{"formula": "Sr2TaN3", "sg": "C2/c", "xc": "mTASK", "calculated widest gap near the Fermi level [eV]": 3.712, "calculated gap between filled and empty levels [eV]": 3.712}
{"formula": "double perovskite Sr2AlTaO6", "xc": "HISS", "calculated widest gap near the Fermi level [eV]": 6.137, "calculated gap between filled and empty levels [eV]": 6.137}
{"formula": "hexagonal CdSe", "case": "Bi replacing Cd, 1 in 18", "xc": "PBEsol+D3", "calculated widest gap near the Fermi level [eV]": 0.785, "calculated gap between filled and empty levels [eV]": 0.000, "expt.": "undoped CdSe (α, P63mc): band gap 1.74 eV (298 K)"}
{"formula": "KBa2BiO", "sg": "P2/m", "case": "Cl replacing O, 1 in 6", "xc": "DFT-HSE06", "calculated widest gap near the Fermi level [eV]": 0.706, "calculated gap between filled and empty levels [eV]": 0.000}
{"formula": "ordered MgHf0.5Ti0.5N2", "sg": "P2/m", "case": "Ta replacing Hf, 1 in 4", "xc": "DFT-HSE06", "calculated widest gap near the Fermi level [eV]": 1.383, "calculated gap between filled and empty levels [eV]": 0.000}
{"formula": "ordered Mg0.5Cd0.5Te", "sg": "Cm", "case": "Sb replacing Cd (site 1 of 2), 1 in 12", "xc": "HSEsol", "calculated widest gap near the Fermi level [eV]": 1.151, "calculated gap between filled and empty levels [eV]": 1.151, "net spin moment of the cell [μB]": 1, "largest spin moment on one atom [μB]": 0.407}
{"formula": "Mg3Ga2SnO8", "sg": "Cm", "xc": "DFT-HSE06", "calculated widest gap near the Fermi level [eV]": 4.127, "calculated gap between filled and empty levels [eV]": 4.127}
{"formula": "monoclinic InNbO4", "case": "Lu replacing Nb, 1 in 4", "xc": "DFT-PBEsol", "calculated widest gap near the Fermi level [eV]": 3.095, "calculated gap between filled and empty levels [eV]": 0.000}